{"compound": "FeCo2Pt5Ni2", "space_group": "P2/m", "method": "LDA (VWN)", "calculated band gap [eV]": 0.00}
{"compound": "BaSr2CaHf2Ti2O12", "space_group": "R3m", "method": "DD-RSH-CAM", "calculated band gap [eV]": 5.20}
{"compound": "YRh6Ge4", "space_group": "P-6m2", "method": "PBEsol", "calculated band gap [eV]": 0.00}
{"compound": "perovskite BaSnO3", "system": "at 2 GPa", "experiment": "BaSnO3 (perovskite, Pm-3m) at ambient pressure: band gap = 3.1 eV", "method": "vdW-DF2", "remark": "doubtful: the gap is so narrow that the bands may be crossed or inverted", "calculated band gap [eV]": 0.03}
{"compound": "La4IrSeS2", "space_group": "P2/m", "system": "+2.4% uniaxial deformation along [001], cell otherwise fixed", "method": "r²SCAN", "calculated band gap [eV]": 0.00}
{"compound": "famatinite-type Cu3AsSe4", "system": "+3.6% shear deformation between [100] and [001]", "experiment": "unstrained Cu3AsSe4 (I-42m): band gap = 0.88 eV (298 K)", "method": "HSE06", "calculated band gap [eV]": 0.00}
{"compound": "Bi3CuSiSe7", "space_group": "P63", "method": "PBE0", "calculated band gap [eV]": 2.59}
{"compound": "Mo3Pt12Al", "space_group": "P4/mmm", "method": "HSE06", "calculated band gap [eV]": 0.00}